{"compound": "ordered Si₀.₇₅Sn₀.₂₅", "space_group": "Fm3̄m", "method": "GGA-PBEsol", "formation energy [eV per atom]": 0.49}
{"compound": "MgO", "space_group": "P42/mnm", "method": "HSE06@PBE", "theoretical smallest direct gap [eV]": 5.120, "measured": "MgO (Fm-3m): band gap = 7.6 eV"}